Calculated properties

Compound & Space group & Case & Method & Remark & Result \\
\hline
tetragonal PbTiO3 & P4mm & interstitial Mg & HSE06 & - & distance between Mg and its nearest neighbor O in the +2 charge state 1.93 angstrom; distance between Mg and its nearest neighbor O in the +1 charge state 1.93 angstrom \\
ZrO2 & P42/nmc & interstitial Mg & DD-RSH-CAM & - & distance between Mg and its nearest neighbor O in the +2 charge state 1.97 angstrom; distance between Mg and its nearest neighbor O in the +1 charge state 1.96 angstrom \\
HfO2 & P42/nmc, no. 137 & magnesium substituting for hafnium & HSE06 & - & distance between Mg and its nearest neighbor O in the +2 charge state 2.02 angstrom; off-center distance of the Mg dopant, charge state +2 0.30 angstrom; distance between Mg and its nearest neighbor O in the 0 charge state 1.97 angstrom; off-center distance of the Mg dopant, charge state 0 0.31 angstrom; distance between Mg and its nearest neighbor O in the -2 charge state 2.06 angstrom; off-center distance of the Mg dopant, charge state -2 0.01 angstrom \\
cubic Dy2O3 & - & interstitial magnesium & HSE06 & this charge state isn't settled & distance between Mg and its nearest neighbor O in the +2 charge state 2.15 angstrom; distance between Mg and its nearest neighbor O in the -1 charge state 2.07 angstrom \\
α-quartz SiO2 & P3221, no. 154 & interstitial magnesium & HSE06 & - & distance between Mg and its nearest neighbor O in the +2 charge state 2.00 angstrom; distance between Mg and its nearest neighbor O in the 0 charge state 1.82 angstrom \\
ordered Hf0.5Zr0.5O2 & P21, no. 4 & magnesium substituting for hafnium, chemically ordered alloy & HSE06 & - & distance between Mg and its nearest neighbor O in the +2 charge state 1.99 angstrom; off-center distance of the Mg dopant, charge state +2 0.38 angstrom; distance between Mg and its nearest neighbor O in the 0 charge state 1.97 angstrom; off-center distance of the Mg dopant, charge state 0 0.30 angstrom; distance between Mg and its nearest neighbor O in the -2 charge state 2.06 angstrom; off-center distance of the Mg dopant, charge state -2 0.11 angstrom \\
WO3 & P21/c, no. 14 & magnesium substituting for tungsten & r²SCAN & this charge state isn't settled & distance between Mg and its nearest neighbor O in the +2 charge state 1.86 angstrom; off-center distance of the Mg dopant, charge state +2 0.70 angstrom; distance between Mg and its nearest neighbor O in the +1 charge state 1.87 angstrom; off-center distance of the Mg dopant, charge state +1 0.61 angstrom; distance between Mg and its nearest neighbor O in the -1 charge state 1.92 angstrom; off-center distance of the Mg dopant, charge state -1 0.44 angstrom \\
beta-Ga2O3 & C2/m, no. 12 & magnesium substituting for gallium, at the 4i position with 6 O nearest neighbours at 2.00 Å on average & HSE06 & - & distance between Mg and its nearest neighbor O in the +1 charge state 1.96 angstrom; off-center distance of the Mg dopant, charge state +1 0.27 angstrom; distance between Mg and its nearest neighbor O in the 0 charge state 1.98 angstrom; off-center distance of the Mg dopant, charge state 0 0.11 angstrom; distance between Mg and its nearest neighbor O in the -1 charge state 2.00 angstrom; off-center distance of the Mg dopant, charge state -1 0.01 angstrom \\
wurtzite BeO & P63mc & Mg on Be's site & r²SCAN & - & distance between Mg and its nearest neighbor O in the -2 charge state 1.85 angstrom; off-center distance of the Mg dopant, charge state -2 0.19 angstrom \\
rutile SnO2 & - & interstitial magnesium & r²SCAN & - & distance between Mg and its nearest neighbor O in the +2 charge state 1.90 angstrom \\
orthorhombic PbZrO3 & - & magnesium substituting for zirconium & DD-RSH-CAM & this charge state isn't settled & distance between Mg and its nearest neighbor O in the 0 charge state 2.02 angstrom; off-center distance of the Mg dopant, charge state 0 0.14 angstrom; distance between Mg and its nearest neighbor O in the -2 charge state 2.01 angstrom; off-center distance of the Mg dopant, charge state -2 0.09 angstrom \\
anatase TiO2 & - & magnesium substituting for titanium & DD-RSH-CAM & this charge state isn't settled & distance between Mg and its nearest neighbor O in the +4 charge state 1.87 angstrom; off-center distance of the Mg dopant, charge state +4 0.32 angstrom; distance between Mg and its nearest neighbor O in the +1 charge state 1.89 angstrom; off-center distance of the Mg dopant, charge state +1 0.51 angstrom; distance between Mg and its nearest neighbor O in the -2 charge state 2.03 angstrom; off-center distance of the Mg dopant, charge state -2 0.00 angstrom \\
rutile GeO2 & - & interstitial magnesium & HSE06 & - & distance between Mg and its nearest neighbor O in the +2 charge state 1.83 angstrom \\
HfSiO4 & I41/amd, no. 141 & interstitial magnesium & r²SCAN & - & distance between Mg and its nearest neighbor O in the +2 charge state 1.90 angstrom; distance between Mg and its nearest neighbor O in the 0 charge state 1.87 angstrom \\
sinoite (Si2ON2) & - & interstitial magnesium & HSE06 & this charge state isn't settled & distance between Mg and its nearest neighbor O in the -2 charge state 1.93 angstrom \\
LiNbO3-type LiTaO3 & - & magnesium substituting for tantalum & HSE06 & this charge state isn't settled & distance between Mg and its nearest neighbor O in the -3 charge state 2.05 angstrom; off-center distance of the Mg dopant, charge state -3 0.10 angstrom \\
ZnInGaO4 & R3m, no. 160 & magnesium substituting for gallium & HSE06 & - & distance between Mg and its nearest neighbor O in the +1 charge state 1.89 angstrom; off-center distance of the Mg dopant, charge state +1 0.33 angstrom; distance between Mg and its nearest neighbor O in the 0 charge state 1.90 angstrom; off-center distance of the Mg dopant, charge state 0 0.24 angstrom; distance between Mg and its nearest neighbor O in the -1 charge state 1.99 angstrom; off-center distance of the Mg dopant, charge state -1 0.01 angstrom \\
yttrium aluminum garnet (Y3Al5O12) & - & interstitial magnesium & r²SCAN & - & distance between Mg and its nearest neighbor O in the +2 charge state 1.84 angstrom \\